DFT results

Formula & Space group & System & Method & Calculated bandgap [eV] \\
\hline
Be3ZnO4 & I-42m & - & DFT-HSE06 & 6.24 \\
Sc2YAlN4 & P3m1 & on the lattice of Sc2InAlN4 & DFT-HSE06 & 3.49 \\
Ga4AlP5 & I-4 & - & DFT-PBEsol & 1.48 \\
Ga4As3Bi & P-43m & - & r2SCANh & 0.31 \\
Y$_3$AlN$_4$ & R3m & - & HISS & 3.31 \\
ZrTiCu & Imma & - & DFT-HSE06 & 0.00 \\
KAgTe & P6$_3$/mmc & - & r2SCANh & 1.37 \\
Sc2SnN & R-3m & - & DFT-HSE06 & 0.00 \\